DFT results

## adsorbate-free Rh(111), Cl atom (bonded to W) of intact adsorbed WOCl4, surface coverage 1.01 nm⁻²
r²SCAN on r²SCAN+rVV10 geometries results
remark: partly dissociated, with a bond stretched by over 18%; at best metastable, as a reacted form is lower; a charge-transfer final state, so the main line may lie higher
Bader atomic charge q(Cl) in the core-hole final state, hole charge counted: 0.04 e
screening electrons gained by the adsorbate with the core hole (Bader count, which overstates charge transfer): 0.87

## amorphous InGaO_x (In/Ga = 1/5), O atom (of a hydroxyl; neighbours Ga at 1.87 Å (which has 5 O), In at 2.19 Å (6 O); H at 1.040 Å; 1.04 Å from the defect) at interstitial H (charge +1; as a hydroxyl; nearest metals Ga at 2.3 Å, Ga at 2.5 Å, In at 2.5 Å, Ga at 2.6 Å and Ga at 3.0 Å), spectrum broadened by 1 eV, photon energies calibrated using the experimental ZnO peak
LAK with a full core hole on r²SCAN geometries results
remark: such values missed their lab check; a learned potential made the glass
E_onset (O K-edge, σ = 0.25 Mb): 533.32 eV
O K-edge absorption centroid position in the 528–548 eV window: 539.84 eV
1st peak energy in O K-XANES (of 4 peaks): 534.9 eV
O K-edge absorption peak energy (2nd of 4 peaks): 538.8 eV
oxygen K-edge NEXAFS peak position (3rd peak out of 4): 540.6 eV
O K-edge XAS peak position (4th of 4 peaks): 545.5 eV

## amorphous In-Ga oxide (In:Ga = 2:1), In atom (bonded to 5 O; 3.70 Å from the defect) at an O vacancy (charge +2; the missing O was bonded to 2 In and 2 Ga; nearest metals Ga at 2.3 Å, Ga at 2.3 Å, In at 2.4 Å, In at 2.4 Å and In at 3.6 Å)
HSE06 on r²SCAN geometries results
remark: such values missed their lab check, which had only other elements; a learned potential made the glass; the sign means little, as η is near 1
indium-115 quadrupolar coupling C_Q: -285 MHz

## CH₃CH₂I(ads) → CH₂CH₂I(ads) + H(ads) on Mo(110) at a Cl precoverage of 8.9 nm⁻², supercell area of 1.12 nm²
harmonic transition-state theory on rev-vdW-DF2 results
remark: this method missed its lab check on clean surfaces' barriers; the barrier may be too high, as the path starts above the reactants' lowest state; the layer rearranges into a higher form than its reference, and a lower one may exist
log10(k1/s⁻¹), forward step, T = 200 °C: -5.3
log10(k1/s⁻¹), forward step, T = 300 °C: -2.4
log10(k1/s⁻¹), forward step, T = 400 °C: -0.3
base-10 logarithm of the reaction probability per incident gas molecule at 300 °C, if not blocked by the layer: -16.1

## the gas-phase ligand exchange Pt(MeCp)(CH3)3 + SiH(CH3)3 → PtH(MeCp)(CH3)2 + Si(CH3)4
PW6B95-D3(BJ)//ωB97X-D3(BJ) results
remark: not checked against measurements
ΔH of reaction at 298 K: -57.0 kJ/mol

## aqueous conversion of [Pd(SO4)2(H2O)2]²⁻ (square planar, singlet, ligand bound by 2 sulfuryl O) to [Pd(SO4)2]²⁻ (square planar, singlet, ligand bound by 4 sulfuryl O), balanced by liquid water; ligand, in any protonation state: sulfate
PBE0-D3(BJ)/SMD//B3LYP-D4 with no outer waters results
remark: not checked against measurements
ΔG° at 25 °C: -6.4 kJ/mol

## aqueous cleavage of the Ge-Ge bond of GeH2-Ge on an edge of a ten-atom cage cut from germanium and capped with H, as on a (100) face (a cluster model of germanium) by water, 3 additional explicit water molecules, pure water, direct pathway without an adduct
LC-ωPBE-D3(BJ)/SMD//B3LYP-D4 results
remark: this method missed its lab check; in ωB97M-V/SMD it lies below a neighboring minimum, so is no barrier from that side
free energy of the hydrogen-transfer transition state TS2 with respect to the isolated reactants at 25 °C: 163.6 kJ/mol

## zincblende AsGa, complex formed by O on the As site and Se on the As site (OAs–SeAs), charge +1, spin 1/2, about Cs symmetry, nucleus: Ga with 2 As at 2.46 Å and 1 Se at 2.58 Å, with the most spin
PBEsol on HSE06 geometries results
remark: this charge is never the stable one
spin density integrated over the atom's Voronoi cell: 0.337 electrons

## gas-phase silylation Mo(CH2CHCH2)Cp(CO)2 + Si2Cl6 → Mo(SiCl3)Cp(CO)2 + SiCl3CH2CHCH2
PBE0-D3(BJ)//ωB97X-D3(BJ) results
remark: not checked against measurements; an atom bridges the metal and another atom in the product
ΔH of reaction at 298 K: 15.7 kJ/mol

## Si-I, complex formed by Sn at a substitutional site and a F interstitial (Sn_Si–Fᵢ), net spin moment: 1 μB for charge 0, 0 μB for charge -1, metastable defect configuration for charge 0
HSE results
remark: one charge is never the lowest (negative U); from an extrapolated curve; such barriers missed their lab check, and real ones can be far lower
hole capture barrier Eb (classical, CCD, initial charge state q = -1): 0.02 eV

## monoclinic Ga₂O₃, O self-interstitial (Oᵢ), net spin moment: 1 μB for charge -1, 0 μB for charge -2, metastable defect configuration for charge -2
DD-r²SCAN results
remark: one charge is never the lowest (negative U); one vibration describes it poorly; such values missed their lab check
electron–phonon coupling strength (Huang–Rhys factor) in charge state -1, from the geometry of charge state -2: 100
effective phonon energy at charge -1, -1/-2 configuration coordinate: 20 meV
electron–phonon coupling strength (Huang–Rhys factor) in charge state -2, from the geometry of charge state -1: 66
effective phonon energy at charge -2, -1/-2 configuration coordinate: 34 meV

## 3C-GaP, complex formed by Si on the Ga site and a Ga vacancy defect (SiGa–VGa), Cs geometry, charge q = -2
HSE06 at r²SCAN's lattice results
mean Si–P distance over 4 neighbors of the defect Si atom in a 64-site cell with one k-point: 2.280 Å

## amorphous In-Ga-Zn oxide (In:Ga:Zn = 4:1:1), In atom (bonded to 6 O; 3.43 Å from the defect) at interstitial H (charge -1; as H on metal; nearest metals In at 1.8 Å, In at 3.1 Å, In at 3.4 Å, In at 3.5 Å and In at 3.5 Å)
LAK on r²SCAN geometries results
remark: such values missed their lab check, which had only other elements; a learned potential made the glass; usually not the lowest form at this charge
indium-115 quadrupolar coupling C_Q: 191 MHz

## hydroxylated α-cristobalite SiO₂(101) (single silanols, 4.9 OH/nm²), band of the bend of OH bonded to Hf and Si (one mode per cell) at the reacting site after the step O-HfCl3* + MeOH → O-HfCl2(OMe)* + HCl (earlier: HfCl4 binds at O-H and loses Cl as HCl), 1.6 nm² surface cell
r²SCAN+rVV10 results
remark: not checked against measurements; the product may have lower forms
surface-normal component of the infrared intensity per cell: 250 km/mol

## a Si vacancy near the interface of SiO2 on the polar faces of 4H-SiC, 0.7 Å into the 4H-SiC from interface 1, the Si face, (0001), of 4H-SiC against SiO2
HSE results
remark: one site in one model; the defect moves or rebonds away from this site; includes a wider rearrangement of the stack; this method missed its lab check
position of the +2/+1 charge transition level relative to the valence-band maximum of 4H-SiC: 1.17 eV
position of the +1/0 charge transition level relative to the valence-band maximum of 4H-SiC: 2.22 eV
position of the +1/-2 charge transition level relative to the valence-band maximum of 4H-SiC: 2.27 eV
position of the 0/-2 charge transition level relative to the valence-band maximum of 4H-SiC: 2.29 eV

## corundum (Al₂O₃), Se on the O site (SeO), ground-state configuration in each charge state
r²SCAN results
remark: not checked against measurements
algebraically smallest eigenvalue of Pij, the elastic dipole tensor, in the 0 charge state (positive if the crystal expands): 20.4 eV
middle principal value of the elastic dipole tensor Pij at q = 0 (positive = expands the crystal): 28.9 eV
largest principal value of the elastic dipole tensor in charge state 0 (positive for lattice expansion): 39.3 eV